When the carbon interstitial (C_i) in the vicinity of the SiO2–4H-SiC(1-100) interface (1.0 Å into the amorphous SiO2 from interface 2, bonded to 1 C + 1 O at charge +2, bonded to 1 C + 1 O + 1 Si at charge -2) is calculated with r2SCAN meta-GGA (remark: one site in one model; one charge is only metastable; not converged with the cell's size; the same calculation in HSE06 missed its lab check), the transition level above valence band of 4H-SiC (-1/-2) is 3.41 eV.